Calculated properties

Compound & Space group & Case & Functional & Result \\
\hline
ordered Zr0.2Ti0.8Se2 & No. 164 & P = 1 GPa & r²SCAN+D3(BJ) & average volume per atom 21.9 Å³ per atom \\
InAlW2S8 & No. 12 & ordered C2/m structure with 0% unlike-atom pairs & HSE06 & formation energy from the elements -0.54 eV atom⁻¹ \\
Mn2CaP2 & No. 139 & - & PBEsol+DMFT & largest screened d-shell local moment in the paramagnetic phase 1.007 Bohr magnetons; max. d-shell μ_inst 2.114 Bohr magnetons; effective mass enhancement 2.357 \\
Fe2MnNb3 & No. 123 & - & LDA & D(E) averaged from about 0.2 eV below to about 0.2 eV above EF 0.769 states/eV per atom; DOS spin polarization near EF 49.44 %; largest on-site spin moment 1.114 Bohr magnetons \\